With HSE06, we obtain for ZrTa<sub>7</sub>Al<sub>4</sub>C<sub>4</sub> in Cm (remark: doubtful: it includes the strain energy of another functional's geometry) an alloy formation enthalpy from the P63/mmc parent compounds Ta<sub>2</sub>AlC and Zr<sub>2</sub>AlC of -8.069 meV per atom.